r²SCAN run on Li3SbSe4 (I-42m) finished: minimum optical phonon frequency ω_min at the Γ point (imaginary modes negative) = 58.88 cm^-1, one-third of the trace of the high-frequency dielectric tensor = 5.035, directionally averaged long-wavelength refractive index = 2.244
PET-OMat-S (machine-learned potential) run on monoclinic Rb2TiBr4I2 (C2/m) finished: modulus of rigidity (Hill average) = 2.26 GPa, polycrystalline Young's modulus (Hill) = 6.09 GPa, Voigt-Reuss-Hill Poisson ratio ν_VRH = 0.345, isotropic aggregate VP = 1.596 km s⁻¹, S-wave velocity of the polycrystalline material = 0.775 km s⁻¹, ΘD (elastic) = 76.59 K
GGA-PBEsol run on Fe2Mn3Ni (C2/m) (remark: not the ground state; doubtful) finished: K0 = 234 GPa
GGA-PBEsol run on tetragonal copper zinc titanium sulfide (Cu2ZnTiS4) (I-42m) finished: single-crystal elastic constant C33 = 105.0 GPa, single-crystal elastic constant C44 = 23.29 GPa, Voigt-Reuss-Hill Poisson ratio ν_VRH = 0.396, isotropic aggregate VP = 5.250 km s⁻¹, S-wave velocity of the polycrystalline material = 2.179 km s⁻¹, ΘD (elastic) = 278.3 K
r²SCAN run on rhombohedral tantalum hafnium molybdenum phosphide (TaHfMoP3) (R3) finished: theoretical density = 9.489 g/cc, mean nearest-neighbour (NN) spacing = 2.525 Å, lattice parameter along the a axis = 5.783 Å, lattice constant c = 9.938 Å, average distance from the Hf site to its 6 nearest neighbors = 2.561 Å
r2SCAN+D4 run on tetragonal Sr2Zn2OSe2F2 (I4/mmm) finished: electron effective mass = 0.36 m_0
GGA-PBEsol run on rhombohedral copper selenide (Cu3Se2) (R32), fixed Pd3Se2 cell finished: ρλ product along [001] = 12.42 10⁻¹⁶ Ω m²
HSEsol run on Y2Cu2Ga (Cmmm) finished: theoretical E_gap = 0.00 eV
r²SCAN run on trigonal Ge3S4Se2 (P3m1) (remark: doubtful: it includes the strain energy of another functional's geometry) finished: E_f = -0.22 eV atom⁻¹
PET-OMAD-S+D3(BJ) (machine-learned potential) run on monoclinic Sr2ZnAsBi (P2_1/m) finished: V/N = 29.1 Å^3/atom
vdW-DF2 run on orthorhombic barium palladium germanide (BaPdGe3) (Fmm2) finished: V/N = 25.1 Å^3/atom
GGA-PBEsol run on monoclinic rubidium sodium indium iodide (Rb2NaInI4) (P2/m), +0.75% biaxial strain parallel to (100) finished: theoretical E_gap = 2.60 eV